[RPBE//r²SCAN+rVV10] 2×1-reconstructed Si0.5Ge0.5(100) surface, one H per dimer atom, etch step (*Ge)2SiF2 + HF(g) → (*Ge)SiF3 + *GeH (HF breaking the Si-Ge back bond; once the site has reacted with 1 HF), Si site with initial d(Si–F) = 1.60, 1.60 Å and d(Si–Ge) = 2.37, 2.37 Å, 1.22 nm² supercell (remark: not checked against measurements; one random arrangement of the alloy): ΔE_ads before reaction (negative if bound) = 0.03 eV, energy of the product relative to the separated reactants = -0.64 eV
[rev-vdW-DF2//r²SCAN+rVV10] hydroxylated α-cristobalite SiO2(101) with 4.9 single silanols per nm², reaction O-Ta(NMe2)4* + H → O-Ta(NMe2)3* + HNMe2 (ligand's removal by a hydrogen atom; following O-H* + Ta(NMe2)5 → O-Ta(NMe2)4* + HNMe2; the grafted Ta is bonded to one O of the surface), 1.63 nm² surface cell (remark: not checked against measurements; an electron probably moves on adsorption; the surface has already gained unpaired spins): adsorption energy of the reactant before it reacts (negative values mean binding) = -0.86 eV